Computed values

| compound | symmetry | case | method | remark | distance between the Mo-Si neighbours that the load stretches most (at 10% biaxial strain) [Å] | distance between the Mo-Si neighbours that the load stretches most (at 12% biaxial strain) [Å] | distance between the Mo-Si neighbours that the load stretches most (at 13% biaxial strain) [Å] | distance between the Mo-Si neighbours that the load stretches most (at 13.5% biaxial strain) [Å] | distance between the Mo-Si neighbours that the load stretches most (at 14% biaxial strain) [Å] |
|---|---|---|---|---|---|---|---|---|---|
| MoSi₂ (molybdenum disilicide) | I4/mmm | C11b structure, equibiaxial tension in the (100) plane, out-of-plane stress relaxed | r2SCAN | past the first instability in r2SCAN | 2.941 | 3.018 | 3.059 | 3.077 | 3.103 |